Crystal & System & Functional & Remark & Result \\
\hline
[Ga(H$_{2}$O)$_{6}$]³⁺ + CH$_{3}$O$_{3}$S⁻ ⇌ [Ga(CH$_{3}$O$_{3}$S)(H$_{2}$O)$_{5}$]²⁺ + H$_{2}$O in water & ligand, in any protonation state: methanesulfonate & PBE0-D3(BJ)/SMD//B3LYP-D4 with no outer waters & the same calculation in ωB97M-V/SMD missed its lab check; the method's mean absolute error on like measurements is 8.8 log units & log10 of the binding constant at 25 °C 5.3 \\
[Ga(H$_{2}$O)$_{6}$]³⁺ + C$_{2}$H$_{3}$O$_{2}$⁻ ⇌ [Ga(C$_{2}$H$_{3}$O$_{2}$)(H$_{2}$O)$_{5}$]²⁺ + H$_{2}$O in water & ligand, in any protonation state: acetate & ωB97M-V/SMD//B3LYP-D4 with 12 explicit outer waters & this method missed its lab check; the method's mean absolute error on like measurements is 1.8 log units; a structure keeps a stray imaginary mode & log10 of the binding constant at 25 °C 4.5; standard Gibbs energy of reaction at 25 °C -26.0 kJ/mol \\
the aqueous equilibrium [Ni(NH3)2(H2O)4]²⁺ + NH3 ⇌ [Ni(NH3)3(H2O)3]²⁺ + H2O & - & PBE0-D3(BJ)/SMD//B3LYP-D4 with no outer waters & the same calculation in ωB97M-V/SMD missed its lab check; the method's mean absolute error on like measurements is 8.8 log units & log10 of the binding constant at 25 °C 4.8 \\
the aqueous equilibrium [InF(H2O)5]²⁺ + F⁻ ⇌ [InF2(H2O)4]⁺ + H2O & - & ωB97M-V/SMD//B3LYP-D4 with 12 explicit outer waters & this method missed its lab check; the method's mean absolute error on like measurements is 1.8 log units & log10 of the binding constant at 25 °C 4.2; standard Gibbs energy of reaction at 25 °C -24.2 kJ/mol \\
solution-phase equilibrium C$_{9}$H$_{6}$NO⁻ + [Ni(H$_{2}$O)$_{6}$]²⁺ ⇌ [Ni(C$_{9}$H$_{6}$NO)(H$_{2}$O)$_{4}$]⁺ + 2 H$_{2}$O (solvent: water) & ligand, in any protonation state: 8-hydroxyquinolinate & PBE0-D3(BJ)/SMD//B3LYP-D4 with 12 explicit outer waters & the same calculation in ωB97M-V/SMD missed its lab check; the method's mean absolute error on like measurements is 2.2 log units & log10 of the binding constant at 25 °C 14.9 \\
solution-phase equilibrium C$_{6}$H$_{4}$N$_{3}$⁻ + [Cu(H$_{2}$O)$_{6}$]²⁺ ⇌ [Cu(C$_{6}$H$_{4}$N$_{3}$)(H$_{2}$O)$_{4}$]⁺ + 2 H$_{2}$O (solvent: water) & ligand, in any protonation state: benzotriazole & ωB97M-V/SMD//B3LYP-D4 with 12 explicit outer waters & this method missed its lab check; the method's mean absolute error on like measurements is 1.8 log units & log10 of the binding constant at 25 °C 6.2; standard Gibbs energy of reaction at 25 °C -35.5 kJ/mol \\
NO$_{3}$⁻ binding to [La(H$_{2}$O)$_{9}$]³⁺ in water to give [La(NO$_{3}$)(H$_{2}$O)$_{7}$]²⁺ with release of 2 H$_{2}$O & ligand, in any protonation state: nitrate & r2SCAN-D4/SMD//B3LYP-D4 with 12 explicit outer waters & the same calculation in ωB97M-V/SMD missed its lab check; the method's mean absolute error on like measurements is 1.9 log units & log10 of the binding constant at 25 °C 3.1 \\
the aqueous equilibrium [Ni(H2O)6]²⁺ + CH3O3S⁻ ⇌ [Ni(CH3O3S)(H2O)5]⁺ + H2O & ligand, in any protonation state: methanesulfonate & r2SCAN-D4/SMD//B3LYP-D4 with no outer waters & the same calculation in ωB97M-V/SMD missed its lab check; the method's mean absolute error on like measurements is 8.8 log units & log10 of the binding constant at 25 °C 3.7 \\
the aqueous equilibrium [Ce(H2O)9]⁴⁺ + HPO4²⁻ ⇌ [Ce(H2PO4)(OH)(H2O)6]²⁺ + 2 H2O & ligand, in any protonation state: phosphate & r2SCAN-D4/SMD//B3LYP-D4 with no outer waters & the same calculation in ωB97M-V/SMD missed its lab check; the method's mean absolute error on like measurements is 8.8 log units & log10 of the binding constant at 25 °C 30.9 \\
C$_{2}$H$_{4}$NO$_{2}$⁻ binding to [Fe(H$_{2}$O)$_{6}$]³⁺ in water to give [Fe(C$_{2}$H$_{4}$NO$_{2}$)(H$_{2}$O)$_{4}$]²⁺ with release of 2 H$_{2}$O & ligand, in any protonation state: acetohydroxamate & PBE0-D3(BJ)/SMD//B3LYP-D4 with no outer waters & the same calculation in ωB97M-V/SMD missed its lab check; the method's mean absolute error on like measurements is 8.8 log units & log10 of the binding constant at 25 °C 31.2 \\
aqueous complexation reaction [Ni(H$_{2}$O)$_{6}$]2+ + C$_{3}$H$_{4}$N$_{2}$ = [Ni(C$_{3}$H$_{4}$N$_{2}$)(H$_{2}$O)$_{5}$]2+ + H$_{2}$O & ligand, in any protonation state: imidazole & r2SCAN-D4/SMD//B3LYP-D4 with no outer waters & the same calculation in ωB97M-V/SMD missed its lab check; the method's mean absolute error on like measurements is 8.8 log units & log10 of the binding constant at 25 °C 5.8 \\
aqueous complexation reaction [Ru(NH$_{3}$)$_{5}$(H$_{2}$O)]2+ + NH$_{3}$ = [Ru(NH$_{3}$)$_{6}$]2+ + H$_{2}$O & - & ωB97M-V/SMD//B3LYP-D4 with 12 explicit outer waters & this method missed its lab check; the method's mean absolute error on like measurements is 1.8 log units & log10 of the binding constant at 25 °C 4.9; standard Gibbs energy of reaction at 25 °C -27.8 kJ/mol \\
the aqueous equilibrium [InCl(H2O)5]²⁺ + Cl⁻ ⇌ [InCl2(H2O)4]⁺ + H2O & - & r2SCAN-D4/SMD//B3LYP-D4 with no outer waters & the same calculation in ωB97M-V/SMD missed its lab check; the method's mean absolute error on like measurements is 8.8 log units & log10 of the binding constant at 25 °C 12.8 \\
solution-phase equilibrium C$_{4}$H$_{4}$NO$_{2}$⁻ + [Cu(H$_{2}$O)$_{6}$]²⁺ ⇌ [Cu(C$_{4}$H$_{4}$NO$_{2}$)(H$_{2}$O)$_{4}$]⁺ + 2 H$_{2}$O (solvent: water) & ligand, in any protonation state: succinimidate & PBE0-D3(BJ)/SMD//B3LYP-D4 with no outer waters & the same calculation in ωB97M-V/SMD missed its lab check; the method's mean absolute error on like measurements is 8.8 log units & log10 of the binding constant at 25 °C 15.6 \\
aqueous ligand exchange [Cr(H$_{2}$O)$_{6}$]³⁺ + C$_{2}$O$_{4}$²⁻ → [Cr(C$_{2}$O$_{4}$)(H$_{2}$O)$_{4}$]⁺ + 2 H$_{2}$O & ligand, in any protonation state: oxalate & PBE0-D3(BJ)/SMD//B3LYP-D4 with no outer waters & the same calculation in ωB97M-V/SMD missed its lab check; the method's mean absolute error on like measurements is 8.8 log units & log10 of the binding constant at 25 °C 26.5 \\
complexation equilibrium [CrF$_{4}$(H$_{2}$O)$_{2}$]⁻(aq) + F⁻(aq) ⇌ [CrF$_{5}$(H$_{2}$O)]²⁻(aq) + H$_{2}$O & - & ωB97M-V/C-PCM//B3LYP-D4 with no outer waters & the same calculation in ωB97M-V/SMD missed its lab check & log10 of the binding constant at 25 °C 9.4 \\